First-principles data

- Be2SSe in I-42d, (100) biaxial strain, ε = -3%: r2SCAN orientationally averaged effective hole mass (harmonic average) 0.474 m_0, ΔE vs. the undeformed cell 15.55 meV atom⁻¹, direction-averaged in-plane stress σip (positive for tension) -5.412 GPa
- Cu3TaS3Te in R3m, -1% axial strain in the [1-100] direction: SCAN+rVV10 orientationally averaged effective hole mass (harmonic average) 0.632 m_0
- Ga3Al5Sb7As in R3m: BEEF-vdW (remark: doubtful: the gap is so narrow that the bands may be inverted) orientationally averaged effective hole mass (harmonic average) 0.088 m_0
- ilmenite-type magnesium metagermanate in R-3, -1% axial strain in the [1-100] direction: PBEsol (remark: doubtful) orientationally averaged effective hole mass (harmonic average) 1.685 m_0